DFT results

Q: What does LDA give for a sheet of Nb3Se2 (I4/mmm) (3 layers) (remark: doubtful)?
A: The cleavage energy is 0.21 J/m^2.